Calculated properties

Formula, Space group, Theory, Result
rhombohedral thallium(I) oxide (Tl2O), R-3m, r2SCAN+rVV10, elastic constant (C11) 61.4 GPa; elastic constant (C12) 27.5 GPa; elastic constant (C13) 16.1 GPa; elastic constant (C33) 33.6 GPa; elastic constant (C44) 11.6 GPa; elastic constant (C14) 3.1 GPa
orthorhombic WZrSi, Pnma, DFT-r2SCAN, elastic constant (C11) 333 GPa; elastic constant (C12) 172 GPa; elastic constant (C13) 103 GPa; elastic constant (C22) 266 GPa; elastic constant (C23) 131 GPa; elastic constant (C33) 391 GPa